Relaxed structures from a DFT study of Pb on Si's site at the perfect screw dislocation in Si (Fd-3m)

They can include metastable forms and reference structures, such as a clean host or a free molecule. Learned potentials proposed many of the starting structures, and made any amorphous part.

The defect in the dipole's cell (PbSi575), relaxed in r2SCAN:
576
Lattice="20.3435 -18.8596 1.9249 19.8426 18.8596 -1.9245 0 0 15.3992" pbc="T T T"
Si 28.89 9.816 -0.951
Si 13.285 8.962 -0.695
Si 26.654 9.079 -0.728
Si 13.28 6.607 -0.629
Si 15.503 9.772 -0.554
Si 24.411 13.012 -0.572
Si 17.763 5.876 -0.461
Si 24.437 5.928 -0.524
Si 19.973 9.04 -0.492
Si 22.194 9.847 -0.532
Si 15.503 12.13 -0.524
Si 22.188 12.205 -0.483
Si 19.98 6.684 -0.447
Si 17.721 12.934 -0.446
Si 17.791 3.521 -0.319
Si 17.701 15.289 -0.316
Si 19.913 16.106 -0.293
Si 13.569 -0.454 0.048
Si 15.733 0.362 -0.03
Si 39.065 0.387 0.006
Si 19.855 18.458 -0.047
Si 5.599 0.441 0.08
Si 24.645 -3.503 0.396
Si 13.504 -2.813 0.359
Si 28.635 0.666 0.443
Si 5.488 2.785 0.357
Si 34.551 3.504 0.396
Si 26.867 -2.692 0.538
Si 32.34 2.703 0.536
Si 11.319 -3.703 0.644
Si 7.719 3.506 0.606
Si 11.307 -6.021 0.72
Si 7.711 5.88 0.702
Si 29.141 -6.68 0.837
Si 30.012 6.677 0.856
Si 30.021 9.034 0.927
Si 9.054 -6.685 1.046
Si 9.926 6.647 1.048
Si 9.927 9.009 0.968
Si 31.367 -5.933 1.191
Si 27.752 6.041 1.195
Si 12.166 9.743 1.193
Si 25.543 9.856 1.244
Si 31.36 -3.567 1.287
Si 12.205 2.675 1.348
Si 27.735 3.73 1.286
Si 14.411 5.84 1.343
Si 25.543 12.219 1.303
Si 6.764 -2.664 1.379
Si 16.632 6.644 1.439
Si 23.321 6.711 1.41
Si 16.626 9 1.387
Si 23.317 9.068 1.377
Si 18.846 9.806 1.432
Si 14.382 12.909 1.391
Si 4.545 -3.485 1.5
Si 33.584 -2.802 1.523
Si 25.559 2.8 1.545
Si 14.426 3.483 1.491
Si 21.102 5.905 1.485
Si 18.839 12.162 1.473
Si 21.056 12.969 1.465
Si 10.287 -0.551 1.601
Si 18.913 2.735 1.639
Si 21.124 3.548 1.619
Si 21.03 15.322 1.603
Si 33.524 -0.456 1.839
Si 23.304 -0.381 1.933
Si 2.201 0.418 1.905
Si 12.405 0.352 1.882
Si 18.983 0.385 1.903
Si 25.459 0.438 1.863
Si 35.734 0.362 1.925
Si 16.779 -0.433 1.953
Si 6.679 -0.34 2.026
Si 19.16 -16.121 2.18
Si 21.371 -15.305 2.201
Si 21.276 -3.54 2.209
Si 16.832 -2.786 2.185
Si 21.349 -12.95 2.332
Si 19.089 -6.697 2.338
Si 21.306 -5.893 2.348
Si 14.619 -3.59 2.29
Si 23.485 -2.723 2.255
Si 35.665 2.708 2.27
Si 4.363 3.575 2.283
Si 16.894 -12.206 2.374
Si 23.567 -12.148 2.407
Si 16.881 -9.852 2.425
Si 23.566 -9.79 2.439
Si 19.101 -9.052 2.381
Si 14.632 -5.944 2.42
Si 14.674 -13.001 2.469
Si 25.789 -6.628 2.51
Si 10.155 -2.774 2.511
Si 12.414 -9.088 2.626
Si 25.786 -8.984 2.575
Si 12.417 -6.74 2.632
Si 28.035 -3.492 2.58
Si 31.157 3.503 2.576
Si 28.026 -5.862 2.697
Si 8.815 2.866 2.653
Si 31.152 5.863 2.708
Si 8.713 0.56 2.93
Si 28.757 0.61 2.894
Si 28.891 9.835 2.907
Si 7.934 -5.865 3.038
Si 11.061 5.844 3.041
Si 32.517 -6.77 3.11
Si 28.902 2.915 3.123
Si 7.947 -3.497 3.155
Si 30.244 -2.767 3.21
Si 11.062 3.479 3.182
Si 13.287 6.623 3.229
Si 26.648 6.745 3.175
Si 13.284 8.982 3.163
Si 26.655 9.095 3.156
Si 24.432 5.94 3.336
Si 15.506 9.776 3.297
Si 22.191 9.84 3.316
Si 15.502 12.133 3.326
Si 24.408 13.002 3.267
Si 34.712 -3.593 3.442
Si 17.756 5.868 3.388
Si 19.975 6.678 3.399
Si 19.97 9.034 3.356
Si 22.187 12.197 3.364
Si 17.72 12.939 3.406
Si 36.927 -2.785 3.549
Si 3.396 -2.717 3.482
Si 15.564 2.695 3.473
Si 17.779 3.512 3.527
Si 24.444 3.585 3.464
Si 17.698 15.295 3.536
Si 22.235 2.771 3.569
Si 19.91 16.108 3.562
Si 26.731 -0.332 3.737
Si 3.247 -0.377 3.818
Si 36.899 -0.431 3.792
Si 15.605 0.353 3.828
Si 22.263 0.42 3.84
Si 39.099 0.386 3.839
Si 19.85 18.458 3.829
Si 13.38 -0.461 3.93
Si 20.082 -0.403 3.863
Si 5.411 0.437 3.896
Si 32.502 0.364 3.858
Si 22.497 -16.093 4.099
Si 18.039 -15.342 4.141
Si 17.949 -3.57 4.126
Si 20.158 -2.754 4.104
Si 30.38 -0.543 4.13
Si 24.632 -3.486 4.242
Si 13.49 -2.804 4.208
Si 5.475 2.795 4.208
Si 18.011 -12.985 4.278
Si 24.689 -12.931 4.334
Si 20.231 -12.178 4.268
Si 20.223 -9.821 4.308
Si 22.445 -9.017 4.349
Si 15.755 -6.725 4.334
Si 22.438 -6.658 4.297
Si 17.972 -5.924 4.257
Si 34.525 3.491 4.255
Si 13.542 -12.234 4.44
Si 15.759 -9.08 4.366
Si 24.66 -5.849 4.391
Si 26.851 -2.663 4.359
Si 32.302 2.687 4.4
Si 26.912 -12.151 4.504
Si 13.54 -9.882 4.505
Si 26.912 -9.796 4.516
Si 11.258 -3.526 4.459
Si 7.66 3.684 4.492
Si 11.266 -5.899 4.556
Si 7.671 6.002 4.566
Si 29.148 -6.686 4.686
Si 30.015 6.664 4.699
Si 29.141 -9.045 4.761
Si 9.931 9.021 4.816
Si 30.018 9.025 4.772
Si 9.05 -6.663 4.905
Si 9.924 6.663 4.891
Si 31.401 -6.023 5.007
Si 27.792 5.917 5.049
Si 31.413 -3.701 5.075
Si 27.794 3.552 5.149
Si 12.163 9.765 5.058
Si 25.525 9.886 5.099
Si 6.774 -2.696 5.199
Si 12.215 2.645 5.227
Si 14.413 5.823 5.192
Si 16.628 8.998 5.237
Si 23.309 9.073 5.23
Si 25.528 12.237 5.161
Si 14.385 12.91 5.246
Si 4.551 -3.501 5.338
Si 14.435 3.463 5.346
Si 21.093 5.91 5.336
Si 16.632 6.639 5.29
Si 23.309 6.716 5.265
Si 18.849 9.805 5.281
Si 18.844 12.162 5.32
Si 21.064 12.972 5.313
Si 33.598 -2.811 5.372
Si 8.694 0.531 5.45
Si 25.569 2.797 5.389
Si 21.041 15.328 5.45
Si 18.903 2.737 5.487
Si 21.112 3.555 5.469
Si 33.663 -0.451 5.69
Si 6.575 -0.372 5.73
Si 18.957 0.385 5.736
Si 25.649 0.449 5.668
Si 16.771 -0.436 5.76
Si 23.435 -0.372 5.764
Si 2.209 0.416 5.804
Si 35.832 0.362 5.765
Si 12.302 0.321 5.877
Si 19.172 -16.123 6.026
Si 21.382 -15.313 6.048
Si 16.823 -2.786 6.027
Si 14.613 -3.595 6.136
Si 21.284 -3.531 6.063
Si 23.498 -2.715 6.112
Si 35.679 2.702 6.109
Si 4.362 3.574 6.139
Si 21.356 -12.957 6.181
Si 16.885 -12.211 6.227
Si 19.1 -9.05 6.233
Si 19.092 -6.695 6.192
Si 21.311 -5.887 6.2
Si 14.663 -13.012 6.328
Si 23.575 -12.154 6.256
Si 16.879 -9.854 6.277
Si 23.567 -9.798 6.287
Si 14.631 -5.948 6.262
Si 12.407 -9.085 6.449
Si 25.793 -9.017 6.418
Si 12.407 -6.729 6.434
Si 25.786 -6.654 6.353
Si 28.006 -3.504 6.397
Si 8.823 2.753 6.359
Si 31.122 3.487 6.441
Si 28.011 -5.871 6.538
Si 10.164 -2.883 6.505
Si 31.134 5.856 6.56
Si 30.36 -0.579 6.651
Si 10.268 -0.578 6.781
Si 28.888 9.821 6.752
Si 7.917 -5.859 6.898
Si 30.256 -2.889 6.915
Si 11.044 5.842 6.883
Si 32.51 -6.742 6.987
Si 7.916 -3.494 7.035
Si 11.031 3.475 7.003
Si 26.645 6.743 6.974
Si 13.288 8.954 7
Si 26.651 9.089 6.977
Si 28.905 2.781 7.073
Si 13.282 6.601 7.069
Si 15.504 9.771 7.145
Si 24.41 13.015 7.131
Si 17.762 5.876 7.241
Si 24.433 5.934 7.177
Si 19.972 9.041 7.21
Si 22.192 9.848 7.171
Si 15.504 12.129 7.176
Si 22.187 12.206 7.219
Si 34.716 -3.595 7.294
Si 3.416 -2.719 7.325
Si 15.581 2.703 7.335
Si 24.444 3.579 7.309
Si 19.979 6.685 7.255
Si 17.723 12.932 7.253
Si 36.925 -2.785 7.406
Si 22.233 2.769 7.409
Si 17.789 3.522 7.383
Si 17.702 15.287 7.384
Si 19.913 16.104 7.407
Si 32.395 0.323 7.563
Si 22.275 0.416 7.643
Si 19.861 18.456 7.65
Si 3.38 -0.376 7.678
Si 20.072 -0.403 7.689
Si 26.64 -0.373 7.694
Si 36.891 -0.435 7.669
Si 15.731 0.362 7.674
Si 39.077 0.387 7.702
Si 13.568 -0.454 7.75
Si 5.603 0.441 7.779
Si 28.753 0.55 7.928
Si 22.494 -16.091 7.961
Si 18.045 -15.339 7.984
Si 17.941 -3.566 7.973
Si 20.152 -2.754 7.951
Si 18.015 -12.985 8.125
Si 20.233 -12.18 8.113
Si 22.436 -6.665 8.147
Si 17.964 -5.922 8.106
Si 24.639 -3.507 8.091
Si 13.504 -2.812 8.06
Si 5.489 2.785 8.056
Si 34.525 3.469 8.091
Si 24.691 -12.931 8.193
Si 20.223 -9.824 8.156
Si 15.751 -9.082 8.217
Si 22.444 -9.021 8.196
Si 15.745 -6.725 8.184
Si 24.658 -5.865 8.237
Si 26.858 -2.697 8.226
Si 32.305 2.648 8.216
Si 13.524 -12.229 8.292
Si 11.319 -3.701 8.345
Si 7.72 3.507 8.305
Si 26.906 -12.132 8.402
Si 13.523 -9.865 8.352
Si 26.909 -9.782 8.392
Si 11.306 -6.019 8.421
Si 7.712 5.88 8.4
Si 29.145 -6.679 8.529
Si 29.145 -9.041 8.611
Si 30.013 6.674 8.553
Si 30.02 9.032 8.626
Si 9.054 -6.681 8.748
Si 9.926 6.648 8.746
Si 9.926 9.01 8.665
Si 31.369 -5.93 8.863
Si 31.371 -3.564 8.937
Si 27.76 6.013 8.879
Si 12.166 9.742 8.88
Si 25.542 9.858 8.95
Si 12.204 2.676 9.049
Si 27.75 3.694 8.956
Si 14.41 5.842 9.045
Si 25.543 12.221 9.007
Si 6.764 -2.663 9.08
Si 16.631 6.645 9.14
Si 23.32 6.712 9.113
Si 16.625 9.001 9.088
Si 23.316 9.069 9.079
Si 18.845 9.807 9.134
Si 14.379 12.911 9.089
Si 4.544 -3.483 9.203
Si 33.591 -2.807 9.219
Si 25.565 2.796 9.235
Si 14.425 3.484 9.193
Si 21.102 5.906 9.187
Si 18.837 12.162 9.175
Si 21.055 12.969 9.167
Si 10.285 -0.55 9.303
Si 18.914 2.735 9.342
Si 21.124 3.549 9.322
Si 21.028 15.323 9.305
Si 33.513 -0.458 9.488
Si 25.497 0.435 9.543
Si 23.332 -0.382 9.621
Si 2.205 0.416 9.603
Si 12.404 0.353 9.583
Si 18.984 0.385 9.609
Si 35.729 0.359 9.594
Si 16.779 -0.433 9.657
Si 6.679 -0.339 9.727
Si 19.163 -16.122 9.879
Si 21.372 -15.306 9.9
Si 21.278 -3.541 9.908
Si 16.831 -2.786 9.887
Si 21.349 -12.951 10.032
Si 19.087 -6.702 10.037
Si 21.305 -5.896 10.047
Si 14.619 -3.59 9.991
Si 23.489 -2.725 9.954
Si 35.659 2.701 9.964
Si 4.364 3.573 9.982
Si 16.881 -12.221 10.073
Si 23.567 -12.15 10.106
Si 16.874 -9.863 10.124
Si 23.565 -9.793 10.138
Si 19.096 -9.059 10.08
Si 14.631 -5.945 10.121
Si 14.657 -13.027 10.166
Si 25.788 -6.635 10.207
Si 10.154 -2.773 10.212
Si 12.413 -9.09 10.326
Si 25.784 -8.989 10.273
Si 12.416 -6.742 10.332
Si 28.034 -3.508 10.262
Si 31.154 3.484 10.262
Si 28.025 -5.874 10.392
Si 28.78 0.574 10.414
Si 8.814 2.867 10.353
Si 31.151 5.849 10.401
Si 8.712 0.561 10.632
Si 28.892 9.83 10.606
Si 7.934 -5.864 10.74
Si 11.059 5.847 10.741
Si 32.517 -6.773 10.788
Si 28.91 2.866 10.79
Si 7.946 -3.496 10.856
Si 30.259 -2.821 10.86
Si 11.062 3.481 10.882
Si 13.284 6.63 10.929
Si 26.66 6.722 10.866
Si 13.279 8.991 10.862
Si 26.661 9.078 10.851
Si 24.438 5.934 11.034
Si 15.503 9.78 10.997
Si 22.19 9.84 11.017
Si 15.496 12.136 11.026
Si 24.407 13.003 10.969
Si 34.707 -3.59 11.146
Si 17.756 5.869 11.088
Si 19.975 6.678 11.101
Si 19.969 9.034 11.057
Si 22.186 12.197 11.065
Si 17.715 12.941 11.106
Si 36.924 -2.787 11.248
Si 3.394 -2.716 11.184
Si 15.564 2.696 11.174
Si 17.779 3.512 11.228
Si 24.455 3.579 11.16
Si 17.693 15.297 11.238
Si 22.245 2.768 11.267
Si 19.905 16.108 11.263
Si 26.782 -0.346 11.407
Si 3.244 -0.376 11.52
Si 36.893 -0.433 11.473
Si 15.604 0.354 11.53
Si 22.29 0.417 11.534
Si 32.534 0.365 11.519
Si 39.095 0.384 11.528
Si 19.837 18.458 11.528
Si 30.419 -0.569 11.564
Si 13.379 -0.461 11.631
Si 20.1 -0.403 11.56
Si 5.409 0.436 11.598
Si 22.498 -16.094 11.798
Si 18.033 -15.346 11.837
Si 17.952 -3.571 11.826
Si 20.163 -2.755 11.804
Si 24.641 -3.492 11.938
Si 13.49 -2.805 11.909
Si 5.474 2.794 11.908
Si 18.007 -12.989 11.977
Si 24.688 -12.934 12.033
Si 20.227 -12.181 11.966
Si 20.22 -9.824 12.007
Si 22.442 -9.021 12.048
Si 15.755 -6.728 12.033
Si 22.436 -6.661 11.995
Si 17.973 -5.926 11.956
Si 34.52 3.484 11.953
Si 13.539 -12.243 12.138
Si 15.757 -9.085 12.065
Si 24.659 -5.857 12.089
Si 26.866 -2.678 12.051
Si 32.296 2.678 12.094
Si 26.911 -12.154 12.203
Si 13.539 -9.89 12.203
Si 26.91 -9.8 12.215
Si 11.258 -3.527 12.159
Si 7.659 3.684 12.193
Si 11.266 -5.901 12.256
Si 7.67 6.002 12.267
Si 29.145 -6.692 12.384
Si 30.02 6.651 12.396
Si 29.14 -9.049 12.459
Si 9.929 9.023 12.518
Si 30.019 9.015 12.47
Si 9.05 -6.667 12.605
Si 9.923 6.665 12.592
Si 31.408 -6.044 12.689
Si 27.803 5.888 12.741
Si 31.418 -3.73 12.755
Si 27.809 3.513 12.842
Si 12.159 9.774 12.762
Si 25.529 9.877 12.793
Si 6.773 -2.695 12.9
Si 12.214 2.647 12.926
Si 14.41 5.829 12.892
Si 16.626 8.999 12.936
Si 23.312 9.068 12.928
Si 25.53 12.23 12.857
Si 14.38 12.913 12.948
Si 4.551 -3.501 13.039
Si 14.434 3.467 13.045
Si 21.096 5.907 13.035
Si 16.631 6.64 12.989
Si 23.314 6.711 12.962
Si 18.848 9.806 12.981
Si 18.841 12.164 13.02
Si 21.061 12.973 13.013
Si 33.59 -2.803 13.078
Si 25.578 2.788 13.086
Si 21.039 15.329 13.149
Si 8.692 0.531 13.151
Si 18.907 2.736 13.185
Si 21.118 3.552 13.166
Si 6.574 -0.372 13.432
Si 33.677 -0.435 13.384
Si 18.966 0.384 13.43
Si 25.694 0.444 13.355
Si 16.777 -0.437 13.457
Si 23.467 -0.374 13.459
Si 2.2 0.415 13.505
Si 35.846 0.365 13.45
Si 12.3 0.322 13.576
Si 19.168 -16.126 13.723
Si 21.378 -15.317 13.745
Si 16.825 -2.786 13.725
Si 14.615 -3.596 13.834
Si 21.292 -3.531 13.761
Si 23.51 -2.717 13.81
Si 35.681 2.706 13.808
Si 4.359 3.572 13.839
Si 21.352 -12.963 13.879
Si 16.883 -12.213 13.926
Si 19.099 -9.051 13.933
Si 19.094 -6.695 13.891
Si 21.314 -5.887 13.899
Si 14.661 -13.017 14.027
Si 23.569 -12.163 13.955
Si 16.878 -9.856 13.976
Si 23.557 -9.811 13.987
Si 14.631 -5.95 13.961
Si 12.407 -9.09 14.147
Si 25.782 -9.037 14.118
Si 12.408 -6.733 14.133
Si 25.766 -6.682 14.052
Si 27.973 -3.56 14.106
Si 8.823 2.753 14.059
Si 27.984 -5.912 14.24
Si 10.164 -2.884 14.204
Si 31.121 3.475 14.154
Pb 30.291 -0.552 14.287
Si 31.133 5.847 14.264
Si 10.267 -0.579 14.481
Si 7.917 -5.862 14.597
Si 30.231 -3.102 14.629
Si 11.043 5.843 14.583
Si 32.502 -6.731 14.694
Si 7.917 -3.497 14.734
Si 11.03 3.476 14.703
Si 26.651 6.731 14.667
Si 28.891 2.815 14.822
Si 34.708 -3.592 14.997
Si 3.414 -2.718 15.025
Si 15.581 2.703 15.031
Si 24.45 3.573 15.006
Si 36.918 -2.782 15.108
Si 22.238 2.767 15.107
Si 22.286 0.413 15.334
Si 32.544 0.41 15.316
Si 3.374 -0.375 15.378
Si 20.079 -0.403 15.383
Si 26.617 -0.364 15.429
Si 36.876 -0.432 15.375
Si 20.155 -2.754 15.648
Si 22.49 -16.092 15.66
Si 18.046 -15.337 15.682
Si 17.944 -3.565 15.671
Si 18.017 -12.982 15.823
Si 20.234 -12.179 15.811
Si 22.437 -6.663 15.848
Si 17.966 -5.921 15.805
Si 24.689 -12.933 15.893
Si 20.224 -9.823 15.855
Si 15.752 -9.082 15.916
Si 22.444 -9.021 15.896
Si 15.746 -6.725 15.883
Si 24.659 -5.864 15.937
Si 13.525 -12.23 15.993
Si 26.905 -12.134 16.103
Si 13.523 -9.865 16.051
Si 26.906 -9.785 16.094
Si 29.143 -9.043 16.315
